Relaxed structures from a DFT study of these cases:
- an O vacancy with added NH near the interface of Al2O3 on GaN(0001)
- an O vacancy near the interface of Al2O3 on GaN(0001)

They can include metastable forms and reference structures, such as a clean host or a free molecule. Learned potentials proposed many of the starting structures, and made any amorphous part.

A periodic cell (Al52Ga75H5N76O78, charge +4), relaxed in r2SCAN:
286
Lattice="11.4785 0 0 -0.4415 11.47 0 -0.3313 -0.3754 23.6772" pbc="T T T"
N 0.79 10.093 0.044
N 8.727 2.467 0.118
N 2.519 4.007 0.061
N 10.943 4.791 0.125
N 7.853 5.502 0.051
N 6.528 0.177 0.235
N 0.325 1.693 0.19
N 4.747 6.266 0.173
N 6.956 8.559 0.161
N 3.897 9.366 0.187
N 1.677 7.065 0.251
N 10.035 7.84 0.3
N 9.146 10.902 0.288
Ga 5.144 1.489 0.665
Ga 2.148 2.201 0.686
Ga 7.339 3.747 0.674
Ga 4.297 4.472 0.738
Ga 2.535 10.632 0.737
Ga 8.287 0.74 0.846
Ga 10.464 3.015 0.763
Ga 1.218 5.245 0.786
Ga 9.567 6.015 0.799
Ga 6.546 6.758 0.773
Ga 3.473 7.577 0.81
Ga 0.334 8.364 0.825
Ga 5.656 9.833 0.821
Ga 10.958 11.343 0.793
Ga 8.675 9.098 0.881
N 5.177 1.44 2.668
N 2.104 2.2 2.668
N 10.493 2.971 2.721
N 7.387 3.73 2.685
N 4.298 4.488 2.71
N 1.222 5.26 2.738
N 6.523 6.787 2.74
N 2.534 10.619 2.71
N 10.946 11.373 2.742
N 8.277 0.693 2.779
N 9.603 6.016 2.757
N 3.43 7.56 2.756
N 0.347 8.327 2.768
N 8.714 9.092 2.812
N 5.641 9.854 2.765
Ga 3.426 0.931 3.339
Ga 5.635 3.209 3.334
Ga 6.502 0.181 3.371
Ga 0.349 1.694 3.356
Ga 8.723 2.479 3.374
Ga 2.544 3.967 3.357
Ga 10.937 4.744 3.381
Ga 7.838 5.495 3.367
Ga 4.759 6.266 3.356
Ga 1.666 7.037 3.389
Ga 10.053 7.8 3.389
Ga 6.952 8.565 3.411
Ga 3.866 9.352 3.372
Ga 0.79 10.106 3.398
Ga 9.173 10.882 3.399
N 6.507 0.175 5.321
N 3.415 0.931 5.3
N 0.338 1.688 5.315
N 8.727 2.461 5.331
N 5.631 3.219 5.301
N 2.535 3.975 5.32
N 10.929 4.743 5.335
N 7.835 5.513 5.324
N 4.75 6.284 5.316
N 1.651 7.035 5.341
N 10.048 7.802 5.342
N 3.859 9.352 5.325
N 0.773 10.1 5.343
N 9.169 10.875 5.348
N 6.953 8.581 5.359
Ga 4.303 4.498 5.932
Ga 3.417 7.565 5.942
Ga 11.373 -0.087 5.987
Ga 8.271 0.675 5.975
Ga 5.173 1.442 5.953
Ga 2.092 2.194 5.976
Ga 10.495 2.959 5.978
Ga 7.393 3.732 5.961
Ga 1.209 5.25 5.979
Ga 9.599 6.02 5.971
Ga 6.514 6.792 5.962
Ga 0.327 8.319 5.984
Ga 8.731 9.089 5.983
Ga 5.622 9.87 5.974
Ga 2.531 10.627 5.97
N -0.093 -0.109 7.938
N 8.275 0.65 7.927
N 5.168 1.435 7.899
N 2.091 2.184 7.936
N 10.507 2.939 7.935
N 7.406 3.724 7.911
N 4.313 4.508 7.891
N 1.205 5.234 7.943
N 9.597 6.008 7.923
N 6.527 6.803 7.922
N 3.415 7.564 7.893
N 0.33 8.303 7.941
N 8.75 9.077 7.933
N 5.622 9.873 7.923
N 2.523 10.619 7.916
Ga 8.733 2.429 8.545
Ga 5.633 3.209 8.514
Ga 2.564 3.962 8.539
Ga 4.748 6.306 8.486
Ga 1.662 7.026 8.531
Ga 6.969 8.609 8.542
Ga 3.852 9.354 8.539
Ga 6.499 0.192 8.592
Ga 3.423 0.913 8.583
Ga 0.335 1.651 8.616
Ga 10.897 4.729 8.582
Ga 7.839 5.507 8.571
Ga 10.047 7.773 8.585
Ga 0.779 10.083 8.591
Ga 9.183 10.864 8.591
N 5.631 3.217 10.441
N 3.398 0.903 10.541
N 8.74 2.419 10.477
N 2.609 3.96 10.498
N 7.814 5.505 10.534
N 4.783 6.321 10.456
N 1.669 6.99 10.504
N 6.982 8.646 10.475
N 3.833 9.355 10.473
N 9.206 10.864 10.534
N 6.46 0.237 10.553
N 0.33 1.608 10.598
N 10.874 4.72 10.557
N 10.056 7.734 10.559
N 0.792 10.024 10.561
Ga 7.399 3.685 11.046
Ga 1.22 5.181 11.007
Ga 2.102 2.186 11.148
Ga 10.472 2.9 11.137
Ga 4.385 4.53 11.073
Ga 6.533 6.848 11.103
Ga 3.41 7.591 11.082
Ga 0.34 8.239 11.103
Ga 8.759 9.102 11.127
Ga 5.612 9.894 11.098
Ga 8.269 0.65 11.206
Ga 5.106 1.515 11.217
Ga 2.53 10.599 11.205
Ga 9.537 5.988 11.293
Ga -0.532 11.261 11.31
H 8.347 0.564 12.738
O 5.001 4.766 12.829
O 1.132 4.93 12.839
N 3.939 7.251 12.848
O 7.365 3.26 12.856
O 6.608 7.333 12.866
O 5.304 9.928 12.902
O 4.642 2.051 13.024
O 1.844 2.337 12.976
O 9.072 8.954 12.956
O 10.432 2.939 13.077
O -0.276 10.685 13.112
O 2.533 10.729 13.092
O 9.111 6.139 13.15
O 0.546 7.8 13.158
H 1.087 8.484 13.619
Al 5.714 3.327 13.711
Al 8.16 7.642 13.729
Al 0.574 3.446 13.762
Al 8.784 2.873 13.885
Al 5.322 8.305 13.862
Al 0.928 6.215 13.994
Al 4.138 10.824 13.981
Al 4.136 5.756 14.068
Al 10.403 9.342 14.196
Al 3.023 2.374 14.342
Al 1.126 11.146 14.322
O 8.649 1.338 14.785
O 2.502 6.205 14.773
O 4.109 3.89 14.913
O -0.249 5.21 14.874
Al 9.391 5.725 14.947
O 6.949 8.61 14.879
O 5.559 0.441 14.981
O 4.231 9.342 14.982
O 3.109 0.712 15.135
O 5.112 6.774 15.128
O 9.657 7.686 15.098
O 0.433 0.749 15.231
O 6.603 2.99 15.239
O 8.956 4.02 15.154
O 0.675 9.536 15.166
O 1.498 3.082 15.265
O 9.371 10.326 15.298
Al 10.148 0.574 15.447
Al 7.019 1.175 15.604
O 7.58 5.976 15.629
Al 7.894 9.656 15.993
Al 6.51 7.298 16.181
Al 7.456 4.248 16.265
Al 4.512 0.849 16.483
Al 2.488 6.56 16.513
Al 0.716 2.067 16.619
O 7.209 11.109 16.599
Al 4.335 4.037 16.703
Al -0.083 5.196 16.682
Al 4.105 9.189 16.704
O 10.372 1.64 16.813
O 0.756 6.737 16.76
O 2.644 8.257 16.85
O 9.767 5.856 16.936
Al 0.939 8.934 16.862
Al 9.59 7.635 17.059
O 7.941 8.274 17.107
O 6.133 1.471 17.203
O 3.814 2.416 17.175
O 5.918 4.592 17.341
O 3.188 5.24 17.427
O 5.34 8.071 17.378
O 10.714 8.949 17.418
O 0.239 3.694 17.486
O 3.998 10.787 17.464
O 8.496 3.87 17.752
Al 9.487 2.482 18.042
Al 7.105 0.399 18.108
O 1.577 1.431 18.102
O 1.518 9.826 18.435
Al 9.052 5.388 18.702
O 8.485 1.197 18.756
Al 3.267 2.318 18.882
O 9.673 7.215 18.987
Al 5.067 7.696 19.093
Al 10.292 9.388 19.098
Al 1.556 -0.022 19.163
Al 5.88 4.655 19.176
O 5.906 10.815 19.283
O -0.62 11.095 19.266
Al 0.329 3.513 19.363
O 2.164 3.679 19.408
O 10.704 4.984 19.426
Al 2.914 5.343 19.39
O 4.636 6.025 19.427
O 1.636 6.658 19.418
O 3.737 8.835 19.439
O 8.697 10.158 19.392
Al 4.099 10.671 19.386
O 10.558 2.258 19.454
O 3.401 0.616 19.586
O 4.81 3.268 19.622
Al 1.925 8.464 19.641
Al 9.874 0.55 19.689
O 7.52 5.217 19.702
Al -0.226 6.693 19.831
Al 7.122 9.707 19.88
O 6.501 8.115 19.952
O 0.083 8.529 20.076
O 1.581 -0.283 21.119
O 6.717 2.075 21.348
O 0.519 3.636 21.305
O 3.023 5.173 21.311
O 3.97 10.635 21.338
O 9.337 0.664 21.42
Al 5.223 2.938 21.496
O 5.791 4.764 21.533
O 2.021 8.642 21.47
O 3.422 2.293 21.57
O 8.945 3.867 21.582
Al 7.587 5.139 21.624
O 10.764 6.328 21.562
Al 3.158 0.47 21.66
O 8.007 6.923 21.74
O 4.825 7.649 21.75
O 7.239 9.774 21.654
Al 2.231 3.648 21.816
O 10.027 9.279 21.769
Al 0.468 9.6 21.759
Al 8.333 2.147 21.897
Al 10.594 4.526 21.907
Al 6.625 8.082 21.883
Al 4.474 5.903 21.974
Al 3.65 9.007 21.994
Al 9.614 7.541 22.142
Al 8.765 10.499 22.135
H -0.031 1.297 22.845
H 6.23 -0.227 22.889
H 1.348 6.717 22.907
N 3.082 0.513 23.655
N 5.258 2.866 23.663

A periodic cell (Al52Ga75H5N76O78), relaxed in r2SCAN:
286
Lattice="11.4785 0 0 -0.4415 11.47 0 -0.3313 -0.3754 23.6772" pbc="T T T"
N 7.861 5.5 0.04
N 0.795 10.09 0.036
N 8.737 2.458 0.106
N 2.526 4.003 0.09
N 10.95 4.79 0.123
N 6.538 0.174 0.233
N 0.335 1.69 0.189
N 4.752 6.265 0.171
N 6.964 8.555 0.153
N 3.907 9.364 0.196
N 1.684 7.062 0.251
N 10.046 7.835 0.287
N 9.156 10.889 0.286
Ga 5.159 1.487 0.676
Ga 2.157 2.192 0.705
Ga 7.353 3.74 0.674
Ga 2.545 10.627 0.745
Ga 8.299 0.734 0.849
Ga 10.471 3.012 0.764
Ga 4.314 4.468 0.754
Ga 1.221 5.243 0.8
Ga 9.574 6.007 0.801
Ga 6.556 6.752 0.776
Ga 3.482 7.571 0.818
Ga 0.341 8.359 0.831
Ga 5.671 9.83 0.83
Ga 10.966 11.34 0.797
Ga 8.685 9.084 0.884
N 5.179 1.448 2.667
N 2.105 2.205 2.674
N 10.493 2.977 2.717
N 7.388 3.734 2.676
N 4.302 4.494 2.715
N 1.219 5.267 2.743
N 6.523 6.792 2.734
N 2.534 10.628 2.708
N 10.946 11.382 2.738
N 8.28 0.698 2.776
N 9.602 6.02 2.751
N 3.43 7.566 2.755
N 0.346 8.336 2.766
N 8.714 9.097 2.807
N 5.643 9.861 2.765
Ga 3.425 0.942 3.343
Ga 5.633 3.221 3.337
Ga 6.5 0.192 3.369
Ga 0.344 1.705 3.356
Ga 8.718 2.491 3.371
Ga 2.543 3.98 3.357
Ga 10.931 4.753 3.381
Ga 7.831 5.503 3.363
Ga 4.755 6.277 3.358
Ga 1.665 7.048 3.389
Ga 10.048 7.808 3.385
Ga 6.948 8.573 3.407
Ga 3.861 9.362 3.369
Ga 0.788 10.12 3.397
Ga 9.17 10.891 3.395
N 6.503 0.19 5.32
N 3.411 0.944 5.303
N 0.333 1.703 5.314
N 8.724 2.477 5.328
N 5.63 3.232 5.3
N 2.53 3.987 5.316
N 10.922 4.753 5.334
N 7.83 5.522 5.317
N 4.745 6.295 5.312
N 1.647 7.048 5.336
N 10.04 7.812 5.333
N 6.948 8.592 5.349
N 3.851 9.363 5.32
N 0.769 10.118 5.339
N 9.168 10.889 5.343
Ga 4.302 4.508 5.932
Ga 3.418 7.572 5.944
Ga 11.373 -0.073 5.987
Ga 8.273 0.689 5.964
Ga 5.171 1.456 5.953
Ga 2.089 2.208 5.973
Ga 10.492 2.968 5.979
Ga 7.391 3.743 5.962
Ga 1.206 5.259 5.97
Ga 9.592 6.028 5.963
Ga 6.512 6.801 5.958
Ga 0.322 8.332 5.965
Ga 8.727 9.1 5.97
Ga 5.617 9.877 5.958
Ga 2.53 10.638 5.969
N -0.1 -0.077 7.941
N 8.271 0.68 7.918
N 5.154 1.464 7.902
N 2.077 2.21 7.934
N 10.496 2.957 7.941
N 7.393 3.747 7.915
N 4.297 4.525 7.88
N 1.189 5.253 7.932
N 9.58 6.026 7.914
N 6.513 6.823 7.907
N 3.402 7.58 7.891
N 0.309 8.333 7.91
N 8.736 9.104 7.919
N 5.607 9.891 7.905
N 2.514 10.643 7.919
Ga 5.613 3.245 8.52
Ga 2.551 3.989 8.539
Ga 4.739 6.315 8.506
Ga 1.631 7.059 8.513
Ga 6.953 8.629 8.517
Ga 3.838 9.37 8.531
Ga 6.49 0.211 8.555
Ga 3.401 0.947 8.587
Ga 0.331 1.682 8.633
Ga 8.719 2.459 8.553
Ga 10.88 4.753 8.571
Ga 7.816 5.538 8.567
Ga 10.034 7.799 8.566
Ga 0.764 10.1 8.586
Ga 9.172 10.891 8.577
N 4.738 6.353 10.447
N 6.462 0.254 10.502
N 3.375 0.95 10.548
N 8.724 2.462 10.493
N 5.606 3.269 10.453
N 2.582 3.996 10.499
N 10.845 4.749 10.548
N 7.778 5.553 10.535
N 1.61 7.034 10.453
N 10.024 7.768 10.517
N 6.958 8.685 10.452
N 3.819 9.377 10.475
N 0.771 10.048 10.545
N 9.194 10.899 10.525
N 0.332 1.653 10.633
Ga 1.188 5.229 10.973
Ga 3.378 7.588 11.044
Ga 7.375 3.73 11.064
Ga 4.352 4.578 11.091
Ga 6.48 6.9 11.083
Ga 8.745 9.124 11.093
Ga 5.593 9.931 11.062
Ga 8.255 0.677 11.182
Ga 5.131 1.526 11.169
Ga 2.099 2.246 11.229
Ga 10.465 2.941 11.165
Ga 0.296 8.267 11.177
Ga 2.507 10.629 11.176
Ga -0.092 -0.179 11.291
Ga 9.518 6.032 11.266
H 8.278 0.599 12.716
O 1.16 5.154 12.823
O 7.318 3.348 12.882
O 4.809 4.795 12.938
N 3.202 7.372 12.925
O 6.538 7.468 12.854
O 9.068 8.951 12.919
O 5.27 10.028 12.884
O 4.826 1.862 12.98
O 1.854 2.562 13.062
O 10.424 3.061 13.085
O 9.013 6.131 13.117
O 0.277 7.95 13.092
O -0.277 10.74 13.093
O 2.523 10.809 13.06
H 3.134 8.283 13.392
Al 1.459 6.71 13.589
Al 8.155 7.655 13.683
Al 5.625 3.28 13.761
Al 8.761 2.912 13.872
Al 0.519 3.777 13.867
Al 5.457 8.554 13.935
Al 4.067 6.04 14.003
Al 10.58 9.183 14.044
Al 4.108 11.047 13.954
Al 1.125 11.12 14.274
Al 2.838 2.42 14.546
O 8.704 1.342 14.746
O -0.284 5.123 14.874
Al 9.441 5.719 14.868
O 2.489 6.06 14.933
O 7.025 8.693 14.891
O 4.142 3.609 15.003
O 5.12 7.004 15.002
O 4.208 9.473 14.963
O 5.628 0.439 15.052
O 3.158 0.72 15.131
O 9.667 7.618 15.087
O 0.482 0.765 15.203
O 8.934 4.038 15.162
O 0.755 9.605 15.212
O 9.493 10.247 15.214
O 6.651 2.969 15.253
Al 10.196 0.505 15.356
O 1.397 3.132 15.413
Al 7.088 1.191 15.621
O 7.51 5.972 15.637
Al 8.04 9.672 15.997
Al 6.544 7.352 16.161
Al 7.476 4.247 16.279
Al 4.574 0.83 16.515
Al -0.172 5.026 16.636
Al 2.356 6.43 16.634
O 7.333 11.124 16.601
Al 0.645 1.969 16.654
Al 4.36 3.945 16.745
Al 4.046 9.144 16.661
O 10.354 1.412 16.85
O 2.564 8.184 16.846
Al 0.984 9.127 16.892
O 9.71 5.81 16.958
Al 9.654 7.587 17.017
O 0.707 6.424 17.093
O 8.003 8.274 17.098
O 6.184 1.443 17.241
O 3.833 2.339 17.267
O 5.932 4.538 17.369
O 5.328 8.056 17.351
O 10.777 8.91 17.421
O -0.045 3.52 17.541
O 3.252 5.177 17.487
O 3.991 10.742 17.463
O 8.514 3.804 17.77
Al 9.614 2.468 18.031
Al 7.189 0.385 18.116
O 1.547 1.383 18.123
O 1.575 9.857 18.473
Al 9.064 5.35 18.693
O 8.527 1.213 18.79
Al 3.278 2.3 18.948
O 9.719 7.228 18.997
Al 5.079 7.678 19.075
Al 10.275 9.287 19.116
Al 1.544 -0.03 19.219
Al 5.9 4.639 19.199
O 5.923 10.801 19.262
O -0.617 11.006 19.311
Al 0.313 3.473 19.418
O 2.129 3.657 19.37
Al 2.959 5.29 19.414
O 3.757 8.816 19.425
O 8.689 10.122 19.35
Al 4.109 10.654 19.367
O 10.602 2.178 19.529
O 10.698 4.95 19.474
O 4.67 6.017 19.451
O 1.722 6.632 19.513
O 3.411 0.598 19.61
Al 9.886 0.5 19.692
O 4.791 3.283 19.66
O 7.542 5.208 19.704
Al 1.959 8.44 19.661
Al -0.168 6.656 19.797
O 6.509 8.096 19.938
Al 7.125 9.687 19.873
O 0.133 8.496 20.068
O 1.589 -0.279 21.141
O 6.727 2.08 21.336
O 0.541 3.629 21.333
O 3.066 5.111 21.322
O 3.993 10.619 21.335
O 9.329 0.625 21.421
O 5.815 4.764 21.535
O 2.048 8.66 21.48
O 3.413 2.279 21.565
Al 5.236 2.938 21.551
O 8.962 3.854 21.583
Al 7.608 5.13 21.65
O 10.798 6.325 21.554
O 7.251 9.755 21.641
Al 3.176 0.454 21.682
O 8.028 6.919 21.726
O 4.837 7.643 21.748
O 10.036 9.263 21.732
Al 0.482 9.592 21.766
Al 8.344 2.129 21.893
Al 2.24 3.63 21.882
Al 10.607 4.528 21.914
Al 6.638 8.068 21.894
Al 4.492 5.893 21.987
Al 3.673 9.004 22.022
Al 9.639 7.525 22.136
Al 8.773 10.475 22.147
H -0.017 1.295 22.845
H 6.24 -0.23 22.889
H 1.347 6.712 22.908
N 3.093 0.51 23.656
N 5.261 2.866 23.651

A periodic cell (Al52Ga75H5N76O78), relaxed in r2SCAN:
286
Lattice="11.4785 0 0 -0.4415 11.47 0 -0.3313 -0.3754 23.6772" pbc="T T T"
N 7.861 5.505 0.039
N 0.792 10.099 0.038
N 8.738 2.466 0.108
N 2.523 4.018 0.089
N 10.952 4.797 0.118
N 6.538 0.178 0.231
N 0.336 1.696 0.189
N 4.746 6.273 0.176
N 1.682 7.071 0.247
N 6.961 8.556 0.151
N 3.902 9.373 0.185
N 10.045 7.839 0.28
N 9.156 10.894 0.287
Ga 5.161 1.493 0.673
Ga 2.156 2.205 0.704
Ga 7.354 3.746 0.674
Ga 2.545 10.636 0.741
Ga 8.299 0.738 0.847
Ga 10.474 3.018 0.762
Ga 4.313 4.475 0.756
Ga 1.22 5.253 0.802
Ga 9.573 6.012 0.799
Ga 6.554 6.753 0.773
Ga 3.479 7.582 0.818
Ga 0.34 8.365 0.827
Ga 5.668 9.831 0.822
Ga 10.966 11.345 0.798
Ga 8.684 9.085 0.88
N 5.185 1.44 2.664
N 2.11 2.203 2.674
N 10.502 2.972 2.715
N 7.395 3.728 2.676
N 4.306 4.489 2.718
N 1.225 5.264 2.744
N 6.528 6.783 2.733
N 2.539 10.621 2.706
N 10.952 11.374 2.739
N 8.287 0.69 2.774
N 9.61 6.014 2.751
N 3.435 7.561 2.756
N 0.351 8.329 2.764
N 8.721 9.087 2.803
N 5.648 9.851 2.76
Ga 3.43 0.935 3.338
Ga 5.639 3.212 3.332
Ga 6.507 0.181 3.362
Ga 0.351 1.697 3.355
Ga 8.727 2.482 3.364
Ga 2.547 3.976 3.359
Ga 10.94 4.747 3.383
Ga 7.839 5.496 3.361
Ga 4.761 6.271 3.36
Ga 1.671 7.043 3.392
Ga 10.056 7.801 3.387
Ga 6.955 8.563 3.402
Ga 3.868 9.355 3.368
Ga 0.794 10.11 3.397
Ga 9.178 10.879 3.393
N 6.517 0.165 5.312
N 3.42 0.924 5.298
N 0.345 1.681 5.313
N 8.741 2.456 5.32
N 5.641 3.209 5.294
N 2.539 3.972 5.319
N 10.942 4.736 5.337
N 7.845 5.502 5.315
N 4.758 6.276 5.317
N 1.661 7.03 5.34
N 10.057 7.795 5.339
N 6.963 8.569 5.346
N 3.864 9.343 5.32
N 0.78 10.093 5.34
N 9.182 10.864 5.341
Ga 5.184 1.429 5.939
Ga 7.406 3.719 5.946
Ga 4.313 4.483 5.928
Ga 8.289 0.667 5.952
Ga 2.101 2.189 5.969
Ga 10.508 2.949 5.975
Ga 1.223 5.247 5.985
Ga 9.61 6.008 5.96
Ga 6.528 6.78 5.958
Ga 3.429 7.553 5.95
Ga 0.34 8.308 5.981
Ga 8.738 9.076 5.974
Ga 5.634 9.851 5.953
Ga 2.541 10.615 5.966
Ga 10.946 11.374 5.985
N -0.08 -0.114 7.941
N 8.295 0.645 7.901
N 5.173 1.416 7.885
N 2.092 2.182 7.931
N 10.519 2.93 7.936
N 7.415 3.705 7.896
N 4.314 4.482 7.877
N 9.607 5.994 7.909
N 6.539 6.786 7.913
N 3.424 7.552 7.9
N 0.338 8.291 7.933
N 8.748 9.065 7.929
N 5.632 9.85 7.9
N 2.526 10.607 7.913
N 1.218 5.239 7.956
Ga 6.519 0.169 8.535
Ga 8.742 2.421 8.539
Ga 5.637 3.195 8.491
Ga 2.566 3.957 8.544
Ga 7.849 5.487 8.546
Ga 4.757 6.274 8.492
Ga 6.965 8.593 8.534
Ga 3.86 9.346 8.534
Ga 3.416 0.91 8.568
Ga 0.347 1.648 8.627
Ga 10.907 4.725 8.576
Ga 1.671 7.037 8.571
Ga 10.055 7.763 8.575
Ga 0.782 10.063 8.598
Ga 9.19 10.855 8.569
N 5.637 3.186 10.421
N 4.77 6.284 10.425
N 6.51 0.2 10.473
N 3.392 0.908 10.522
N 8.753 2.41 10.475
N 2.6 3.953 10.516
N 10.881 4.717 10.546
N 7.825 5.473 10.512
N 1.685 7.015 10.544
N 10.046 7.724 10.524
N 6.958 8.629 10.498
N 3.845 9.365 10.464
N 9.21 10.847 10.512
N 0.346 1.611 10.63
N 0.784 10 10.559
Ga 4.389 4.498 11.038
Ga 1.228 5.206 11.018
Ga 6.531 6.815 11.001
Ga 5.163 1.44 11.114
Ga 10.48 2.907 11.147
Ga 7.395 3.657 11.059
Ga 3.469 7.579 11.112
Ga 8.761 9.079 11.091
Ga 5.596 9.914 11.1
Ga 8.286 0.631 11.182
Ga 2.117 2.189 11.214
Ga 0.317 8.22 11.221
Ga 2.519 10.591 11.186
Ga 9.544 5.987 11.271
Ga -0.526 11.246 11.282
H 8.334 0.534 12.713
O 1.027 5.052 12.836
O 7.348 3.208 12.862
O 5.021 4.606 12.854
O 6.51 7.071 12.881
N 3.899 7.555 12.937
O 8.966 8.901 12.921
O 5.276 10.161 12.911
O 4.887 1.64 12.959
O 2.484 10.877 13.046
O 1.857 2.49 13.056
O 10.413 2.989 13.089
O 9.043 6.098 13.129
O 0.139 7.872 13.107
O -0.322 10.689 13.085
Al 5.014 6.208 13.552
H 3.092 7.516 13.566
Al 8.078 7.588 13.688
Al 5.643 3.103 13.757
Al 0.506 3.625 13.804
Al 4.528 -0.197 13.907
Al 8.761 2.872 13.898
Al 0.766 6.418 13.926
Al 5.122 8.691 13.957
Al 10.503 9.163 14.043
Al 1.093 11.084 14.257
Al 2.788 2.405 14.579
O 8.699 1.318 14.776
O 2.213 6.473 14.81
O 6.907 8.678 14.798
O 4.164 3.476 14.948
O -0.304 5.237 14.868
Al 9.355 5.73 14.916
O 4.111 9.649 15.038
O 5.619 0.521 15.104
O 3.145 0.739 15.145
O 5.086 6.937 15.127
O 9.646 7.625 15.09
O 0.46 0.766 15.184
O 6.696 2.966 15.243
O 8.97 4.02 15.175
O 0.688 9.608 15.218
O 9.424 10.237 15.193
Al 10.181 0.479 15.374
O 1.337 3.148 15.388
O 7.508 5.982 15.562
Al 7.1 1.197 15.674
Al 7.933 9.67 15.915
Al 6.496 7.372 16.151
Al 7.468 4.246 16.273
Al 4.572 0.893 16.548
Al 2.339 6.545 16.506
O 7.288 11.113 16.619
Al 0.613 1.971 16.655
Al 4.323 4.015 16.653
Al -0.184 5.081 16.673
Al 4.009 9.243 16.712
O 10.342 1.402 16.862
O 9.676 5.836 16.941
O 2.55 8.261 16.935
Al 0.956 9.16 16.898
Al 9.619 7.627 17.025
O 7.95 8.277 17.031
O 0.7 6.471 17.121
O 6.199 1.494 17.284
O 3.824 2.411 17.266
O 5.915 4.569 17.317
O 3.211 5.248 17.367
O 5.318 8.157 17.358
O 10.74 8.952 17.425
O -0.075 3.538 17.511
O 3.98 10.831 17.529
O 8.499 3.826 17.766
Al 9.603 2.489 18.025
Al 7.176 0.397 18.142
O 1.527 1.416 18.114
O 1.541 9.912 18.485
Al 9.044 5.375 18.694
O 8.522 1.235 18.79
Al 3.297 2.358 18.952
O 9.683 7.238 18.976
Al 5.057 7.72 19.06
Al 10.268 9.341 19.115
Al 1.531 0.019 19.23
Al 5.88 4.662 19.151
O 2.127 3.711 19.321
O 5.918 10.832 19.304
O -0.631 11.051 19.328
Al 0.312 3.502 19.4
O 10.697 4.978 19.434
Al 2.931 5.35 19.35
O 4.649 6.041 19.384
O 8.674 10.142 19.354
Al 4.1 10.708 19.405
O 10.591 2.216 19.525
O 1.705 6.672 19.517
O 3.747 8.864 19.454
O 3.388 0.655 19.634
Al 1.942 8.479 19.641
Al 9.874 0.538 19.702
O 4.803 3.305 19.659
O 7.516 5.221 19.691
Al -0.18 6.686 19.77
O 6.493 8.109 19.936
Al 7.114 9.699 19.881
O 0.108 8.519 20.052
O 1.57 -0.241 21.156
O 6.725 2.111 21.341
O 0.545 3.662 21.311
O 3.058 5.146 21.298
O 3.977 10.658 21.349
O 9.32 0.644 21.427
Al 5.234 2.971 21.547
O 5.8 4.795 21.544
O 10.785 6.337 21.531
O 2.027 8.693 21.468
O 3.408 2.323 21.57
O 8.961 3.875 21.574
Al 7.594 5.141 21.642
O 7.248 9.759 21.648
Al 3.16 0.495 21.688
O 8.021 6.928 21.718
O 4.823 7.657 21.744
O 10.031 9.278 21.734
Al 0.472 9.62 21.767
Al 8.34 2.15 21.897
Al 2.239 3.673 21.881
Al 10.606 4.545 21.912
Al 6.628 8.072 21.89
Al 4.473 5.912 21.993
Al 3.658 9.024 22.004
Al 9.633 7.535 22.128
Al 8.767 10.488 22.148
H -0.013 1.296 22.845
H 6.239 -0.226 22.887
H 1.347 6.72 22.904
N 3.09 0.526 23.659
N 5.261 2.876 23.656
